r²SCAN run on AlOs (No. 221), free-standing [110] nanowire (d = 0.99 nm), 24 atoms per repeat, as Al12Os12 finished: share of the bulk's bonds lost in the ideal cut (bonds of up to 3.12 Å) = 27 %, share of undercoordinated atoms in the ideal cut = 75 %